B3LYP-D4/C-PCM with no outer waters run on [Ru(NH3)5(OH)]²⁺(aq), oct., spin mult. 2 finished: shortest bond length from Ru to ammonia = 2.125 Å, longest bond length from Ru to ammonia = 2.148 Å, bond length from Ru to hydroxide = 1.962 Å